Calculated properties

MgZn3TeSe3 (space group Pm)
functional: r²SCAN
volume: 25.1 Å³/atom